First-principles data

crystal  symmetry  case  method  result
MnLa2Si3  #191  -  PBE  atomic volume 21.8 Å³/atom
Ru3Pt  #166  -4.5% uniaxial strain along [1-100]  PBE  calculated bandgap 0.00 eV